DFT results

With ωB97M-V/SMD//B3LYP-D4, we obtain for the second intermediate in Si–O bond cleavage of SiF3-OSi(OH)3 (SiO2 cluster model) by HCl in water (3 further explicit waters, etchant at 1 mol/L, its parts already together, associative path; at this point: adduct) a Wiberg bond index (WBI) for the Si-O bond to the departing group of 0.39, an IAO-derived charge of the silicon center of 1.86 e, an IAO charge on the leaving O of -0.85 e and a WBI(Si–Cl, new bond) of 0.62.

Calculations on the SiO2 cluster model Si(OH)3-OSiF3 in the intermediate state of its Si–O bond-breaking reaction with F⁻ in water (3 further explicit waters, etchant at 1 mol/L, associative path; at this point: adduct) with ωB97M-V/SMD//B3LYP-D4 yield a Wiberg bond index (WBI) for the Si-O bond to the departing group of 0.49, an IAO-derived charge of the silicon center of 1.92 e, an IAO charge on the leaving O of -1.04 e and a WBI(Si–F, new bond) of 0.48.

Calculations on the first intermediate in the aqueous cleavage of the Si-O bond of Si(OSiH3)2F-OSiH3 (a cluster model of SiO2) by water (helped by F⁻) (3 further explicit waters, etchant at 1 mol/L, associative path; at this point: adduct) with ωB97M-V/SMD//B3LYP-D4 yield a Wiberg bond index (WBI) for the Si-O bond to the departing group of 0.70, an IAO-derived charge of the silicon center of 1.90 e and an IAO charge on the leaving O of -1.02 e.

Calculations on the third transition state in the aqueous cleavage of the Si-O bond of Si(CH=CH2)(OH)2-OSiH3 (a cluster model of a low-k film or a silane's monolayer) by HF (3 further explicit waters, etchant at 1 mol/L, associative path; at this point: Si-O breaks) with ωB97M-V/SMD//B3LYP-D4 yield a Wiberg bond index (WBI) for the Si-O bond to the departing group of 0.23, an IAO-derived charge of the silicon center of 1.83 e and an IAO charge on the leaving O of -0.87 e.

With ωB97M-V/SMD//B3LYP-D4, we obtain for the third intermediate in the aqueous cleavage of the Si-O bond of Si(OSiH3)F2-OSiH3 (a cluster model of SiO2) by H3PO4 with H3O⁺ (3 further explicit waters, etchant at 1 mol/L, its parts already together, associative path; at this point: adduct) a Wiberg bond index (WBI) for the Si-O bond to the departing group of 0.39, an IAO-derived charge of the silicon center of 1.99 e and an IAO charge on the leaving O of -0.83 e.

Calculations on TS3 for Si–O cleavage by HF in the SiO2 cluster model SiF3-OSi(OSiH3)3 in aqueous solution (3 further explicit waters, etchant at 1 mol/L, associative path; at this point: H transfer) with ωB97M-V/SMD//B3LYP-D4 yield a Wiberg bond index (WBI) for the Si-O bond to the departing group of 0.45, an IAO-derived charge of the silicon center of 1.99 e and an IAO charge on the leaving O of -0.91 e.

Calculations on the fourth transition state in the aqueous cleavage of the Si-O bond of Si(OSiH3)2(OCH3)-OSiH3 (a cluster model of SiO2) by water (helped by H3PO4) (3 further explicit waters, etchant at 1 mol/L, associative path; at this point: Si-O breaks and 3 H transfers) with ωB97M-V/SMD//B3LYP-D4 yield a Wiberg bond index (WBI) for the Si-O bond to the departing group of 0.25, an IAO-derived charge of the silicon center of 1.88 e and an IAO charge on the leaving O of -0.86 e.

With ωB97M-V/SMD//B3LYP-D4, we obtain for the first transition state in the aqueous cleavage of the Si-O bond of SiF2-O in the ring SiF2O(SiH2O)4 (a cluster model of SiO2) by HF2⁻ (3 further explicit waters, etchant at 1 mol/L, associative path; at this point: Si-F forms) a Wiberg bond index (WBI) for the Si-O bond to the departing group of 0.74, an IAO-derived charge of the silicon center of 2.03 e, an IAO charge on the leaving O of -1.01 e and a Wiberg bond index of the forming Si–F bond of 0.18.

With ωB97M-V/SMD//B3LYP-D4, we obtain for the second intermediate in Si–O bond cleavage of Si(OH)3-OSiH3 (SiO2 cluster model) by HF in water (1 further explicit water, etchant at 1 mol/L, associative path; at this point: adduct) a Wiberg bond index (WBI) for the Si-O bond to the departing group of 0.36, an IAO-derived charge of the silicon center of 1.93 e, an IAO charge on the leaving O of -0.84 e and a WBI(Si–F, new bond) of 0.52.

Calculations on the first intermediate in the aqueous cleavage of the Si-O bond of Si(OSiH3)2(OH)-OSiH3 (a cluster model of SiO2) by HF with acetic acid (3 further explicit waters, etchant at 1 mol/L, its parts already together, associative path; at this point: adduct) with ωB97M-V/SMD//B3LYP-D4 yield a Wiberg bond index (WBI) for the Si-O bond to the departing group of 0.51, an IAO-derived charge of the silicon center of 1.90 e, an IAO charge on the leaving O of -1.00 e and a WBI(Si–F, new bond) of 0.46.

Calculations on the third transition state in the aqueous cleavage of the Si-O bond of Si(OH)3-OH by HF2⁻ with NH4⁺ (3 further explicit waters, etchant at 1 mol/L, its parts already together, associative path; at this point: Si-O breaks) with ωB97M-V/SMD//B3LYP-D4 yield a Wiberg bond index (WBI) for the Si-O bond to the departing group of 0.21, an IAO-derived charge of the silicon center of 1.94 e and an IAO charge on the leaving O of -0.74 e.

Calculations on the third transition state in the aqueous cleavage of the Si-O bond of Si(OSiH3)2F-OSiH3 (a cluster model of SiO2) by F⁻ with NH4⁺ (3 further explicit waters, etchant at 1 mol/L, its parts already together, associative path; at this point: 3 H transfers) with ωB97M-V/SMD//B3LYP-D4 yield a Wiberg bond index (WBI) for the Si-O bond to the departing group of 0.54, an IAO-derived charge of the silicon center of 1.86 e and an IAO charge on the leaving O of -1.03 e.

With ωB97M-V/SMD//B3LYP-D4, we obtain for the third transition state in the aqueous cleavage of the Si-O bond of Si-OH at a corner of the cube Si8O12, whose other corners bear H (a cluster model of SiO2) by HF with H3O⁺ (3 further explicit waters, etchant at 1 mol/L, its parts already together, associative path; at this point: Si-O breaks) a Wiberg bond index (WBI) for the Si-O bond to the departing group of 0.22, an IAO-derived charge of the silicon center of 1.96 e and an IAO charge on the leaving O of -0.74 e.

Calculations on the second intermediate in the aqueous cleavage of the Si-O bond of Si(CH2Cl)(OH)2-OSiH3 (a cluster model of a low-k film or a silane's monolayer) by HF (3 further explicit waters, etchant at 1 mol/L, associative path; at this point: adduct) with ωB97M-V/SMD//B3LYP-D4 yield a Wiberg bond index (WBI) for the Si-O bond to the departing group of 0.35, an IAO-derived charge of the silicon center of 1.83 e, an IAO charge on the leaving O of -0.85 e and a WBI(Si–F, new bond) of 0.52.

Calculations on the first transition state in the aqueous cleavage of the Si-O bond of SiF3-OAs(OH)2 (a cluster model of arsenic-doped oxide) by water (helped by H3PO4) (3 further explicit waters, etchant at 1 mol/L, associative path; at this point: Si-O forms) with ωB97M-V/SMD//B3LYP-D4 yield a Wiberg bond index (WBI) for the Si-O bond to the departing group of 0.79, an IAO-derived charge of the silicon center of 2.05 e, an IAO charge on the leaving O of -0.96 e and a Wiberg bond index of the forming Si–O bond of 0.21.

Calculations on the second intermediate in Si–O bond cleavage of Si(OH)F2-OSiH3 (SiO2 cluster model) by H2SO4 in water (3 further explicit waters, etchant at 1 mol/L, its parts already together, associative path; at this point: adduct) with ωB97M-V/SMD//B3LYP-D4 yield a Wiberg bond index (WBI) for the Si-O bond to the departing group of 0.38, an IAO-derived charge of the silicon center of 1.99 e and an IAO charge on the leaving O of -0.83 e.

Calculations on the first transition state in the aqueous cleavage of the Si-O bond of Si(OH)2F-OSi(OH)3 (a cluster model of SiO2) by HF2⁻ with NH4⁺ (3 further explicit waters, etchant at 1 mol/L, its parts already together, associative path; at this point: Si-F forms) with ωB97M-V/SMD//B3LYP-D4 yield a Wiberg bond index (WBI) for the Si-O bond to the departing group of 0.71, an IAO-derived charge of the silicon center of 1.97 e, an IAO charge on the leaving O of -1.02 e and a Wiberg bond index of the forming Si–F bond of 0.18.

With ωB97M-V/SMD//B3LYP-D4, we obtain for the third intermediate in the aqueous cleavage of the Si-O bond of Si(OSiH3)2(OH)-OSiH3 (a cluster model of SiO2) by HF with HCl (3 further explicit waters, etchant at 1 mol/L, its parts already together, associative path; at this point: adduct) a Wiberg bond index (WBI) for the Si-O bond to the departing group of 0.34, an IAO-derived charge of the silicon center of 1.92 e, an IAO charge on the leaving O of -0.84 e and a WBI(Si–F, new bond) of 0.51.

Calculations on the transition state in the aqueous cleavage of the Si-O bond of Si(OSiH3)(CH3)2-OSiH3 (a cluster model of a low-k organosilicate) by water (helped by H3PO4) (3 further explicit waters, etchant at 1 mol/L, direct path with no adduct; at this point: Si-O forms, Si-O breaks and 4 H transfers) with ωB97M-V/SMD//B3LYP-D4 yield a Wiberg bond index (WBI) for the Si-O bond to the departing group of 0.44, an IAO-derived charge of the silicon center of 1.63 e, an IAO charge on the leaving O of -0.89 e and a Wiberg bond index of the forming Si–O bond of 0.34.

Calculations on the third intermediate in the aqueous cleavage of the Si-O bond of SiF-O at a corner of the cage Si4O6, whose other corners bear H (a cluster model of SiO2) by acid hydrolysis with H3O⁺ (3 further explicit waters, etchant at 1 mol/L, associative path; at this point: adduct) with ωB97M-V/SMD//B3LYP-D4 yield a Wiberg bond index (WBI) for the Si-O bond to the departing group of 0.39, an IAO-derived charge of the silicon center of 1.89 e and an IAO charge on the leaving O of -0.83 e.

With ωB97M-V/SMD//B3LYP-D4, we obtain for the second transition state in the aqueous cleavage of the Si-O bond of Si(NH2)3-OSiH3 (a cluster model of silicon oxynitride) by F⁻ (3 further explicit waters, etchant at 1 mol/L, associative path; at this point: Si-O breaks) a Wiberg bond index (WBI) for the Si-O bond to the departing group of 0.10, an IAO-derived charge of the silicon center of 1.84 e and an IAO charge on the leaving O of -1.06 e.

Calculations on the first intermediate in the aqueous cleavage of the Si-O bond of Si(OH)3-OSi(OH)3 (a cluster model of SiO2) by HF (3 further explicit waters, etchant at 1 mol/L, associative path; at this point: adduct) with ωB97M-V/SMD//B3LYP-D4 yield a Wiberg bond index (WBI) for the Si-O bond to the departing group of 0.55, an IAO-derived charge of the silicon center of 1.92 e, an IAO charge on the leaving O of -1.05 e and a WBI(Si–F, new bond) of 0.48.

Calculations on the third transition state in the aqueous cleavage of the Si-O bond of SiF3-OB(OH)3⁻ (a cluster model of borosilicate glass) by HF2⁻ (3 further explicit waters, etchant at 1 mol/L, associative path; at this point: H transfer) with ωB97M-V/SMD//B3LYP-D4 (remark: continuum solvation is poor at so high a charge) yield a Wiberg bond index (WBI) for the Si-O bond to the departing group of 0.42, an IAO-derived charge of the silicon center of 1.98 e and an IAO charge on the leaving O of -0.73 e.

With ωB97M-V/SMD//B3LYP-D4, we obtain for the second transition state in the aqueous cleavage of the Si-O bond of Si(OSiH3)2(CH3)-OSiH3 (a cluster model of a low-k organosilicate) by water (helped by F⁻) (3 further explicit waters, etchant at 1 mol/L, associative path; at this point: Si-O breaks and H transfer) a Wiberg bond index (WBI) for the Si-O bond to the departing group of 0.17, an IAO-derived charge of the silicon center of 1.78 e and an IAO charge on the leaving O of -1.04 e.